Calculated properties

We ran PBEsol on ScRhNiCd in F-43m and found that its lowest zone-center optical phonon frequency (negative if imaginary) is 144.9 1/cm.
When Cu₂ZnSnO₄ in C2/m is calculated with PBEsol, the lowest zone-center optical phonon frequency (negative if imaginary) is 79.73 1/cm.
When Rh2Cu3 in R-3m (+0.5% biaxial strain in the (0001) plane) is calculated with PBEsol, the lowest zone-center optical phonon frequency (negative if imaginary) is 73.17 1/cm.
We ran HSE06 on MgCd₂Zn₂O₅ in R3m (-1% (101̄0) biaxial strain) and found that its lowest zone-center optical phonon frequency (negative if imaginary) is 35.05 1/cm.
We ran PBEsol on Au₂PSe₄ in I4̄2m and found that its lowest zone-center optical phonon frequency (negative if imaginary) is 28.98 1/cm.
When KNaTl₂Cl₄ in P2/m is calculated with PBEsol, the lowest zone-center optical phonon frequency (negative if imaginary) is 29.70 1/cm, the average ε_∞ is 3.377 and the n_∞ (orientational average) is 1.838.
When Ta₃Mg in P4/mmm is calculated with HISS, the lowest zone-center optical phonon frequency (negative if imaginary) is 110.5 1/cm.
When Ag₂Ga₂STe₃ in C2 (at 1.5 GPa) is calculated with SevenNet-l3i5 (machine-learned potential), the lowest zone-center optical phonon frequency (negative if imaginary) is 23.21 1/cm.